First-principles data

According to DFT-r2SCAN, IrSnTe4(0 1 0) surface (space group C2/m, No. 12) (slab thickness = 4.1 Å) has a work function Φ of 4.48 eV.

According to optPBE-vdW, the (11-20) surface of Y3Se2 (space group R-3m) (7.8 Å film) has a work function Φ of 3.17 eV.

According to DFT-HSE06, Ti3InN(1 0 0) surface (space group C2/m, No. 12) (slab thickness = 4.4 Å) has a work function Φ of 3.87 eV.

At the vdW-DF2 level, the (110) surface of V5MoFe4 (space group P4/mmm) (4.1 Å film) (remark: doubtful) shows a work function Φ of 4.76 eV.

At the DFT-HSE06 level, the (100) surface of Ti2MoAl3 (space group Cmmm) (8.1 Å film) shows a work function Φ of 4.19 eV.

At the AM05 level, a thin film exposing the (101) face of Zr2Ge (t ≈ 10 Å, outermost Ge atoms replaced with Si) shows a work function Φ of 2.92 eV.

At the TM level, a substitutional bismuth impurity at the vanadium site in a sheet of TiV2Se6 (1 out of 6) (remark: doubtful) shows a work function Φ of 5.20 eV.

At the DFT-r2SCAN level, ordered ScP0.5As0.5(11-20) surface (space group R-3m, No. 166) (slab thickness = 5.6 Å) shows a work function Φ of 4.30 eV.